Simulation summary

[revTPSS] Y3GaN (space group Pm-3m), neutral Vac_Y, vs. pure elements, 40 atoms/cell (remark: doubtful: it includes the strain energy of another functional's geometry): formation energy E_f = 2.16 eV
[HSE06] TiTa3Nb2C3 (space group P3m1), neutral Ti vacancy, 36-atom cell, from the pure elements (remark: doubtful: it includes the strain energy of another functional's geometry): formation energy E_f = 5.62 eV